First-principles data

crystal  case  functional  remark  result
bare TiN(100)  C atom (in C6H18N3Zr; bonded to 3 H and N; one of 6 alike) of the adsorbed product of the step Zr(NMe2)4 → Zr(NMe2)3* + NMe2*, coverage 0.86 per nm²  r2SCAN ΔSCF on r2SCAN+rVV10 geometries  not checked against measurements; the program warned about the relaxation's electronic state; the product may have lower forms  initial-state part of the C 1s shift (relative to C bonded to 3 H and N in gaseous Zr(NMe2)4, a mean over 8 such atoms, after adding the adsorbate-free surface's work function) 0.47 eV
hydroxylated monoclinic HfO2(-111), with 2.3 terminal OH, 2.3 bridging OH and 2.3 H2O per nm²  C atom (bonded to H and 2 O) of intact adsorbed HCOOH, coverage 0.76 per nm²  r2SCAN ΔSCF on r2SCAN+rVV10 geometries  not checked against measurements; at best metastable, as a reacted form is lower  initial-state part of the C 1s BE shift, referenced to C bonded to H and 2 O in gaseous HCOOH 0.40 eV
amorphous Si3N4 surface bearing 4.3 F nm⁻² and 4.3 NH nm⁻²  C atom (bonded to H, N and C; one of 2 alike) of intact adsorbed pyridine, adsorbed at an areal density of 0.86/nm²  r2SCAN ΔSCF on r2SCAN+rVV10 geometries  not checked against measurements; one small patch, and a learned potential made the glass; the surface is metastable, as it has a lower form  initial-state part of the C 1s shift (relative to C bonded to H, N and C in gaseous pyridine) 1.76 eV